Computed values

With HSE06, we obtain for Ag2MgSiTe4 (I-4) a computed minimum direct energy gap of 1.803 eV.
With HSE06, we obtain for Ag₂GeHgS₂Se₂ (#42) a computed minimum direct energy gap of 0.859 eV.
Calculations on GeS₂ (#137) with LDA yield a computed minimum direct energy gap of 1.087 eV.
With HSE06, we obtain for CaCd2S3 (C2/m) a computed minimum direct energy gap of 2.727 eV, an orientationally averaged effective hole mass (harmonic average) of 0.491 mₑ, a Voigt–Reuss–Hill shear modulus of 33.69 GPa, an E_Hill of 87.48 GPa, an isotropic Poisson ratio (VRH) of 0.298 and a polycrystalline longitudinal elastic wave velocity vl of 4.988 km s⁻¹.
With HSE06+D3(BJ), we obtain for HfPt₂Se₆ (#12) a computed minimum direct energy gap of 1.609 eV and a median of the energy distribution of optical transitions of 3.711 eV.
With GGA-PBEsol, we obtain for BaCa2GaO4F (I4/mcm) (on the lattice of BaSr2GaO4F) a computed minimum direct energy gap of 3.709 eV.
Calculations on F₈Li₂LuYb (#82) with r²SCAN (remark: 4f levels left out) yield a computed minimum direct energy gap of 8.224 eV.
Calculations on InScGe2O7 (C2) (on the lattice of YScGe2O7) with r²SCAN yield a computed minimum direct energy gap of 3.350 eV.
With HSE06, we obtain for AsKLiTl (#160) (with the lattice vectors of KLiTlSb) a computed minimum direct energy gap of 1.330 eV.
Calculations on Al₄CO₄ (#36) (uniaxial [001] strain of +1%) with HSE06@PBE yield a computed minimum direct energy gap of 5.243 eV.
With HSE06, we obtain for tetragonal BaTiO3 (P4mm) (+2.4% uniaxial strain along [110], other dimensions held) a computed minimum direct energy gap of 3.393 eV. When unstrained BaTiO3 (tetragonal, P4mm) is measured, the smallest direct gap is 3.05 eV (single crystal, 298 K, from k^2 extrapolation, optical absorption edge).
With MVS, we obtain for alpha-AgGaO2 (R-3m) (+1.5% biaxial strain in the (0001) plane) a computed minimum direct energy gap of 2.523 eV. Experiment gives unstrained AgGaO2 (β, cristobalite structure, Pna21) a band gap of 2.18 eV.
Calculations on Ba₄ISbTe₂ (#139) with DD-PBE0 yield a computed minimum direct energy gap of 1.372 eV.
Calculations on In2Al4Sb3As3 (P3m1) with HSEsol yield a computed minimum direct energy gap of 0.271 eV.
With HSE06, we obtain for F₃TlYb (#221) (remark: 4f levels left out) a computed minimum direct energy gap of 5.650 eV and a median of the energy distribution of optical transitions of 9.527 eV.
Calculations on Rb2CuAuI6 (I4/mmm) with CAM-B3LYP yield a computed minimum direct energy gap of 3.751 eV.
With GW (G₀W₀@r2SCAN), we obtain for Al₂MgO₄ (#160) (uniaxial [112̄0] strain of -2.4%) a computed minimum direct energy gap of 7.658 eV.
Calculations on CsF₆GaHg (#149) with GLLB-SC yield a computed minimum direct energy gap of 6.231 eV.
With rev-vdW-DF2, we obtain for O₂Ti (#180) a computed minimum direct energy gap of 3.420 eV. In experiments on O2Ti (anatase, I41/amd), the smallest direct gap is 3.5 eV.
Calculations on CrMg₃O₆ (#146) with mBJ yield a computed minimum direct energy gap of 1.409 eV.
With r²SCAN, we obtain for paraelectric LiO₃Ta a computed minimum direct energy gap of 3.837 eV. Measurements on LiO3Ta (R3c) find a smallest direct gap of 4.9 eV (298 K).
With LDA, we obtain for CaIn₂O₄ (#139) a computed minimum direct energy gap of 0.868 eV. Experimentally, CaIn2O4 (Pnma) has a band gap of 3.2 eV (powder, approximate, RuO2-loaded photocatalyst).
With DD-RSH-CAM, we obtain for Br₄C phase II (pressure: 4 GPa) a computed minimum direct energy gap of 4.450 eV.
Calculations on C4H6Cl10Ge4 (P-1) (on the lattice of C4H6Cl10Si4) with rVV10 yield a computed minimum direct energy gap of 3.425 eV.